Computed values

Task: estimate the r2SCAN+rVV10 result for C14H14IN3O2 in P-1.
Answer: energy separation ΔE to the next valence band 0.23 eV

Q: What does r2SCAN meta-GGA give for ScZrCo₂ in P4/mmm?
A: The reflectance at 450 nm is 51 %, the reflectance at 550 nm is 48 %, the reflectance at 633 nm is 45 % and the reflectance at 650 nm is 45 %.

Q: What does r2SCAN meta-GGA give for YAuSn in P63mc (remark: metallic, and in good metals electrons carry most of the heat)?
A: The Wiedemann–Franz estimate of κ_e at T = 300 K is 15 W/(m·K), the K/μ is 1.83, the v_l is 3.96 km s⁻¹, the transverse acoustic velocity is 2.23 km s⁻¹, the average elastic wave velocity v_m is 2.48 km s⁻¹, the Debye temperature θ_D is 257 K and the κ_min is 0.57 W/(m·K).

Task: estimate the r2SCAN meta-GGA result for Ga₅P₃Te₂S in Pmm2.
Answer: G-modulus 36.4 GPa, E-modulus 90.7 GPa, Poisson ratio 0.25, mass per unit volume 4.66 g cm⁻³, inverse volume compressibility 59.4 GPa and universal anisotropy index A^U 0.84

Q: What does r2SCAN+rVV10 give for Cs2PdRh2S4 in Fmmm?
A: The energy above the convex hull is 28 meV atom⁻¹, the cohesive energy is 4.17 eV atom⁻¹ and the mass per unit volume is 5.13 g cm⁻³.

Task: estimate the r2SCAN meta-GGA result for Rh₃Ga₄ in R3̄m.
Answer: NN Rh–Ga separation 2.50 angstrom

Task: estimate the r2SCAN+U result for FeAs₃O₉ in Cc.
Answer: valence-band separation E_v1 − E_v2 within the VBM spin channel 0.11 eV

Q: What does r2SCAN meta-GGA give for La₂Y₃Mg₂ in Cmmm?
A: The computed E_g is 0.00 eV.

Task: estimate the HSE06 hybrid DFT result for RbNa₂PSe₄ in P4̄2₁c.
Answer: computed E_g 2.41 eV

Task: estimate the r2SCAN meta-GGA result for ScNiRh₄Ga₂ in P4/mmm.
Answer: ⟨q_Bader⟩(Sc) 1.57 e, ⟨q_Bader⟩(Ni) 0.27 e, ⟨q_Bader⟩(Rh) -0.69 e and ⟨q_Bader⟩(Ga) 0.46 e

Q: What does r2SCAN meta-GGA give for SrHfS₃ in P2₁/m?
A: The computed E_g is 1.33 eV.

Task: estimate the r2SCAN+rVV10 result for In₃SbSe₂ in I4/mmm.
Answer: N(E_F) including spin-orbit coupling 0.30 per eV per atom

Q: What does r2SCAN meta-GGA give for Sc₂NiSi in Amm2?
A: The E_f is -0.68 eV atom⁻¹.

Q: What does r2SCAN+rVV10 give for Ba₃Sb₂O in Pbam?
A: The electron effective mass m_e* along the b direction is 0.35 mₑ, the electron effective mass m_e* along the c direction is 1.1 mₑ and the a-axis electron effective mass is 1.9 mₑ.

Task: estimate the r2SCAN meta-GGA result for Er₃Al₅O₁₂ garnet.
Answer: Er 5d orbital occupancy per atom 1.2, occupied Er 5d band centre relative to the VBM -2.45 eV, Al 3p orbital occupancy per atom 0.7, occupied Al 3p band centre relative to the VBM -3.16 eV, O 2p orbital occupancy per atom 5.1 and occupied O 2p band centre relative to the VBM -1.94 eV

Q: What does r2SCAN meta-GGA give for Li4MgReO6 in C2?
A: The abs(m_spin) on Re (SOC) is 0.40 μ_B.